Simulation summary

formula	symmetry	system	theory	remark	electron work function [eV]	expt.
ZrBeB	P-6m2, no. 187	(11-20) slab, slab thickness = 6.8 Å	LDA	-	3.86	-
ReMoS4	Pmma, no. 51	sheet, 2 monolayers	PBE+D3(BJ)	-	4.43	-
TiSi	Cmmm	(100) surface, 3.6 Å film	PBEsol	-	3.85	-
Al2NiNb	I-4m2, no. 119	(100) slab, slab thickness = 7.6 Å	PBE	-	4.00	-
D019 SnMg3	-	(0001) slab, slab thickness = 5.2 Å	r²SCAN	-	3.85	-
WTaO4	Cmmm, no. 65	(100) slab, slab thickness = 10.5 Å	LDA	-	4.65	-
NbTa5N6	P-62m, no. 189	(10-10) slab, slab thickness = 4.5 Å	r²SCAN	-	4.66	-
Co	-	(0001) film, thickness ~8 Å, Ir replacing the outermost Co atoms	PBE	-	5.37	-
SnCuAg2	P21/m, no. 11	(010) slab, slab thickness = 6.8 Å	PBEsol	-	4.51	-
ZrN	P63/mmc	(10-10) surface, 11.0 Å film	PBE+rVV10L	-	4.07	ZrN (Fm-3m): work function 3.9 eV
ZrHfN2	P4/mmm, no. 123	(110) slab, slab thickness = 6.8 Å	PBEsol	-	2.30	-
Si3C	R3m, no. 160	(11-20) slab, slab thickness = 13.2 Å	PBEsol	-	4.67	-
Cu2Sb	-	(001) film, thickness ~12 Å, Pb replacing the outermost Sb atoms	PBE	-	3.95	-
InSbTe3	R3m, no. 160	sheet, 3 monolayers	optB88-vdW	doubtful	4.73	-
PtTe2	-	(10-10) film, ≈10-Å-thick layer	PBE	-	4.85	-
Ru	-	(001) film, ≈9-Å-thick layer	PBEsol	-	4.97	-
Al3Rh	P4/mmm, no. 123	(110) slab, slab thickness = 6.1 Å	LDA	-	4.67	-
AlGaSb2	R3m, no. 160	(11-20) slab, slab thickness = 6.5 Å	LDA	-	4.84	-
BiIn	-	(100) film, thickness ~12 Å, Sb replacing the outermost Bi atoms	WC	-	4.06	-
LaPd2As2	I4/mmm	(100) surface, 8.7 Å film	WC	-	3.85	-
HfTiN	Cmmm	(100) surface, 3.5 Å film	revPBE	-	3.10	-
sudburyite (PdSb)	P63/mmc	(11-20) surface, 8.1 Å film	optB88-vdW	-	4.77	-
WGeSi	I4mm	(110) surface, 11.5 Å film	PBE	-	4.34	-
VTiC2	P4/mmm, no. 123	(110) slab, slab thickness = 16.8 Å	PBEsol	-	4.17	-
Ta2HfC3	I4/mmm, no. 139	(001) slab, slab thickness = 20.2 Å	r²SCAN+SOC	-	3.54	-
NbTaP2	Imm2, no. 44	(100) slab, slab thickness = 5.0 Å	PBE	-	4.55	-
PtTiSe3Te	-	P(Te) defect in a sheet, substitution level 1/6	PBE	doubtful	4.59	-
NiCoSi2	P21, no. 4	(100) slab, slab thickness = 8.8 Å	PBE	-	4.96	-
CuAl2-type FeZr2	-	(101) slab, slab thickness = 6.3 Å	LDA	-	4.00	-
In2SbBi	P4mm, no. 99	sheet, 1 layer thick	PBE+D3(BJ)	doubtful	3.94	-
As2Se3	-	neutral v(As) defect (3-fold site) in a sheet, 30-site supercell	LDA	doubtful	5.42	-
LaRhSi3	I4mm	(100) surface, 8.5 Å film	rev-vdW-DF2	-	4.19	-